DFT results

Crystal, Symmetry, System, Theory, Remark, Result
Ta3W3Mo, "R3m, #160", -, DFT (PBEsol), -, N(E) within ~0.4 eV of EF 0.579 states/eV per atom
La2Pd2Pb, "P4/mbm, #127", "Pd-site Ni, 1 in 12", DFT (PBEsol), -, N(E) within ~0.4 eV of EF 0.608 states/eV per atom
RuAuZn2, "P4/mmm, #123", "neutral vacancy on the Zn sublattice, 32-atom cell", r²SCAN+SOC, -, N(E) within ~0.4 eV of EF 0.480 states/eV per atom
VIr2Co, P4/mmm, "Nb substituting for V, 1 in 8", r²SCAN+SOC, -, N(E) within ~0.4 eV of EF 0.617 states/eV per atom
ScTe, "P6_3/mmc, #194", "Sc-site Cd, 1 in 16", hybrid DFT (HSE06), -, N(E) within ~0.4 eV of EF 0.486 states/eV per atom
Pt2NiCu2Al7, Cm, "Au substituting for Cu (next to 8 Al), 25% Au", rMS-RPBEl, -, N(E) within ~0.4 eV of EF 0.407 states/eV per atom
Ta2WSe4Te2, "P3m1, #156", -, DFT (r2SCAN), -, N(E) within ~0.4 eV of EF 0.541 states/eV per atom
SnSi3, P3m1, -, DFT (PBEsol), -, N(E) within ~0.4 eV of EF 0.135 states/eV per atom
ThSi2, P6/mmm, -, DFT (r2SCAN), -, N(E) within ~0.4 eV of EF 0.540 states/eV per atom
MgAu6In, P-6m2, -, MS0, doubtful, N(E) within ~0.4 eV of EF 0.325 states/eV per atom
Ge5Si2C, "Cm, #8", -, SOGGA11, -, N(E) within ~0.4 eV of EF 0.100 states/eV per atom
ZnGeH6, "R-3, #148", "Zn-site Sb, 1 in 4", DFT (r2SCAN), -, N(E) within ~0.4 eV of EF 0.110 states/eV per atom
BaSrCdHg3, "R3m, #160", -, rMS-RPBEl, -, N(E) within ~0.4 eV of EF 0.657 states/eV per atom
RuCo2Ni3Al6, I4mm, "neutral Ni vacancy (site 2 of 3), 24-atom cell", DFT (r2SCAN), -, N(E) within ~0.4 eV of EF 0.299 states/eV per atom; spin polarization near the Fermi level 12.03 %; M_tot per cell 4.46 μ_B; maximum atom-resolved spin moment 1.147 μ_B
Ag2Zn7, P-31m, "Cd substituting for Ag, 1 in 6", LAK, -, N(E) within ~0.4 eV of EF 0.283 states/eV per atom
Rh4Ni, I4/m, -, r²SCAN+rVV10, -, N(E) within ~0.4 eV of EF 1.462 states/eV per atom